Calculated properties

## MgGeZn2SO3 (Pmm2)
TASK results
remark: doubtful
conduction-band effective mass: 0.68 mₑ

## 4H-SiC, uniaxially strained by +2.4% along [11-20]
GGA-PBEsol results
calculated direct gap Eg,dir: 3.208 eV
observed: unstrained SiC (cubic, F-43m): smallest direct gap 6.0 eV (300 K)